DFT results

[r2SCAN ΔSCF on r2SCAN+rVV10 geometries] Ru(0001), with a quarter layer of O in hcp hollows (2×2), C atom (bonded to 3 H and Al; one of 2 alike) of intact adsorbed AlMe2(OiPr), coverage 0.99 per nm² (remark: not checked against measurements): ΔE_B(C 1s) relative to C bonded to 3 H and Al in AlMe2(OiPr)(g), after adding the adsorbate-free surface's work function Φ = -1.70 eV, initial-state part of the C 1s shift (relative to C bonded to 3 H and Al in gaseous AlMe2(OiPr), after adding the adsorbate-free surface's work function) = -0.04 eV, final-state (screening) part of the C 1s shift (relative to C bonded to 3 H and Al in gaseous AlMe2(OiPr), after adding the adsorbate-free surface's work function) = -1.66 eV